Simulation summary

HSE06 run on low quartz (SiO2), Na interstitial (Na_i), charge 0, spin 1/2, about C1 symmetry, nucleus: O with 2 Si at 1.59 to 1.69 Å, 1.69 Å from the atom with the most spin (remark: this charge is never the stable one) finished: l = 1 component of the spin population in the atom's PAW sphere = 0.073 electrons
HSE06 run on monoclinic HfO2, N–H defect pair (N_O–H_i), charge +1, spin 1/2, on the O site with 3 Hf at a mean 2.08 Å, about C1 symmetry, nucleus: O with 4 Hf at 2.15 to 2.29 Å, 2.57 Å from the atom with the most spin (remark: this charge is never the stable one) finished: l = 1 component of the spin population in the atom's PAW sphere = 0.031 electrons
HSE06 run on corundum (Al2O3), Si dopant on an Al site (Si_Al), charge 0, spin 1/2, about C3 symmetry, nucleus: O with 4 Al at 1.86 to 1.98 Å, 4.15 Å from the atom with the most spin, mean of 3 alike (remark: this charge is never the stable one) finished: l = 1 component of the spin population in the atom's PAW sphere = 0.002 electrons
HSE06 run on InGaZnO4 [P2/m], Sn on Ga's site next to interstitial O, Ga and Zn ordered in rows, charge 0, spin 1/2, about C1 symmetry, nucleus: O with 1 Ga at 1.96 Å and 3 In at 2.14 to 2.32 Å, 2.38 Å from the atom with the most spin (remark: this charge is never the stable one) finished: l = 1 component of the spin population in the atom's PAW sphere = 0.080 electrons
HSE06 run on monoclinic Ga2O3, N–vacancy defect pair (N_O–V_Ga), charge +3, spin 1/2, on the Ga site with 4 O at a mean 1.84 Å and the O site with 3 Ga at a mean 1.91 Å, about Cs symmetry, nucleus: N with 3 O at 1.32 to 1.33 Å, part of the defect and with the most spin finished: l = 1 component of the spin population in the atom's PAW sphere = 0.349 electrons
HSE06 run on HfZrO4 [Pc], interstitial N, polar orthorhombic phase, Hf and Zr in alternate (001) planes, charge +2, spin 1/2, about C1 symmetry, nucleus: O with 1 N at 1.31 Å, 2 Hf at 2.17 to 2.29 Å and 1 Zr at 2.74 Å, 1.31 Å from the atom with the most spin finished: l = 1 component of the spin population in the atom's PAW sphere = 0.150 electrons
HSE06 run on β-Si3N4, Ge–vacancy defect pair (Ge_Si–V_N), charge -2, spin 1/2, on the N site with 3 Si at a mean 1.74 Å, about Cs symmetry, nucleus: N with 3 Si at 1.73 to 1.74 Å, 3.52 Å from the atom with the most spin, mean of 2 alike finished: l = 1 component of the spin population in the atom's PAW sphere = 0.004 electrons
HSE06 run on cubic In2O3, C–vacancy defect pair (C_O–V_O), charge +1, spin 1/2, about C1 symmetry, nucleus: O with 4 In at 2.12 to 2.26 Å, 2.92 Å from the atom with the most spin (remark: this charge is never the stable one) finished: l = 1 component of the spin population in the atom's PAW sphere = 0.041 electrons
HSE06 run on MgO (magnesium oxide) [Fm-3m, no. 225], P dopant on an O site (P_O), charge +2, spin 1/2, about C2 symmetry, nucleus: O with 6 Mg at 2.09 to 2.20 Å, 2.81 Å from the atom with the most spin, mean of 2 alike (remark: this charge is never the stable one) finished: l = 1 component of the spin population in the atom's PAW sphere = 0.042 electrons
HSE06 run on wurtzite ZnO, Cu–vacancy defect pair (Cu_Zn–V_Zn), charge -2, spin 1/2, about Cs symmetry, nucleus: O with 1 Cu at 1.82 Å and 2 Zn at 1.88 Å, 1.82 Å from the atom with the most spin finished: l = 1 component of the spin population in the atom's PAW sphere = 0.093 electrons
HSE06 run on cubic Y2O3 [Ia-3, no. 206], F dopant on an O site (F_O), charge 0, spin 1/2, about C1 symmetry, nucleus: O with 4 Y at 2.21 to 2.29 Å, 2.21 Å from the atom with the most spin (remark: this charge is never the stable one) finished: l = 1 component of the spin population in the atom's PAW sphere = 0.013 electrons
HSE06 run on 2H-AlN, Mg dopant on an Al site (Mg_Al), charge 0, spin 1/2, about C3v symmetry, nucleus: N with 4 Al at 1.89 to 1.90 Å, 2.9 Å from the atom with the most spin, mean of 3 alike finished: l = 1 component of the spin population in the atom's PAW sphere = 0.040 electrons
HSE06 run on hexagonal GaN, W interstitial (W_i), charge +3, spin 1/2, about Cs symmetry, nucleus: N with 4 Ga at 1.94 to 2.08 Å and 1 W at 2.48 Å, 2.48 Å from the atom with the most spin finished: l = 1 component of the spin population in the atom's PAW sphere = -0.015 electrons